{"formula": "C15b Laves phase MgCu4Sn", "xc": "LDA", "DOS near EF (about ±0.2 eV) [states/eV per atom]": 0.145}
{"formula": "FeSc3N", "sg": "No. 221", "xc": "r2SCAN+SOC", "DOS near EF (about ±0.2 eV) [states/eV per atom]": 0.683, "maximum site-projected spin moment [Bohr magnetons]": 2.797, "maximum magnitude of the site-projected orbital moment [Bohr magnetons]": 0.055}